Calculated properties

Task: estimate the PBE result for MgZnO2 in P3m1.
Answer: volume 12.3 Å^3/atom

Task: estimate the PBE result for a two-dimensional structure of Sn2NBr (uniaxially strained in-plane by +0.8%, normal to a shortest lattice vector).
Answer: E_vac − E_VBM 5.43 eV